Cd2OSe (space group No. 62) by r²SCAN -> mean Bader basin volume V_Bader of Cd 18.5 Å³, mean Bader basin volume V_Bader of O 14.8 Å³, mean Bader basin volume V_Bader of Se 29.5 Å³
MnIn2PaO6 (space group R3) by r2SCAN+U -> mean Bader basin volume V_Bader of Mn 10.8 Å³, mean Bader basin volume V_Bader of In 12.4 Å³, mean Bader basin volume V_Bader of Pa 17.4 Å³, mean Bader basin volume V_Bader of O 13.7 Å³